| Crystal | Symmetry | Case | Theory | Remark | Result |
|---|---|---|---|---|---|
| AlH* → Al* + H* on Al3Sc(111) (Al/Sc termination) | - | - | optB88-vdW//rev-vdW-DF2 | the same calculation in rev-vdW-DF2 missed its lab check | activation barrier from the adsorbed reactant 0.36 eV |
| MoC | P-6m2 | neutral Mo vacancy | DFT (r2SCAN) | not checked against measurements | formation energy (against bulk Mo) 5.99 eV |